Ga2Ir [P4/mmm] by WC (remark: doubtful) => mean Fermi velocity 6.890 10⁵ m/s
Y2Ge2Te5 [P-3m1], P-3m1 ordering, 29% unlike pairs by rVV10 => theoretical band gap 0.91 eV
Cs2HfCdBr6 [P-3m1] by r2SCAN meta-GGA (remark: doubtful: it includes the strain energy of another functional's geometry) => energy of formation -1.60 eV per atom
CdSe [Fm-3m] by DFT (PBE) => mean Fermi velocity 4.190 10⁵ m/s, shear modulus (Hill average) 27.52 GPa, Young's modulus (Hill average) 71.82 GPa, elastic constant C11 103.6 GPa, elastic constant C12 40.15 GPa, elastic constant C44 25.03 GPa [expt.: CdSe (P63mc): shear modulus 15 GPa (polycrystal, 298 K), Young's modulus 50 GPa]